Task: estimate the r²SCAN with a full core hole result for an O atom (neighbours Zn at 1.89 Å (which has 4 O), In at 2.22 Å (6 O), In at 2.23 Å (6 O), In at 2.27 Å (6 O)) in amorphous InGaZnO4 (quenched, defect-free, sample ID 8, 1 eV broadening applied, energy calibrant: measured ZnO peak) (remark: such values missed their lab check; a learned potential made the glass).
Answer: leading-edge position of the O K-edge XAS at σ_abs = 0.25 Mb 532.01 eV, normalized first moment of the O K-edge XAS spectrum over 528–548 eV 538.07 eV, X-ray absorption peak energy E_p (O K edge, 1st of 4 peaks) 534.0 eV, energy of the 2nd of 4 peaks in the O K-edge XANES 538.1 eV, energy of the 3rd of 4 peaks in the O K-edge XAS spectrum 540.9 eV and O K-edge XAS peak position (4th of 4 peaks) 545.7 eV